Simulation summary

PBEsol on r2SCAN geometries gives vacancy-mediated Ir diffusion in orthorhombic titanium monosilicide in Pnma (on Ti's site, paired with a vacancy of Ti, axes b < c < a) (remark: the same calculation in r2SCAN missed its lab check) a diffusion activation energy at constant vacancy concentration of 2.77 eV.

PBEsol on r2SCAN geometries predicts that vacancy-mediated Ag diffusion in cubic IrAl in Pm3̄m (on Al's site, paired with a vacancy of Al) (remark: the same calculation in r2SCAN missed its lab check; may not be converged with the cell's size) has a diffusion activation energy at constant vacancy concentration of 2.88 eV.

r2SCAN predicts that vacancy-mediated Nb diffusion in tetragonal titanium trialuminide in I4/mmm (starting from Nb on Al's site and a vacancy of Al, whose lowest pair has Nb moved to Ti's site) (remark: this method missed its lab check) has a diffusion activation energy at constant vacancy concentration of 1.11 eV.

RPBE on r2SCAN geometries gives vacancy-mediated Mn diffusion in hexagonal niobium nitride in P6̄m2 (on N's site, paired with a vacancy of N) (remark: the same calculation in r2SCAN missed its lab check; an upper bound; a lower path may be missing) a diffusion activation energy at constant vacancy concentration of 2.45 eV.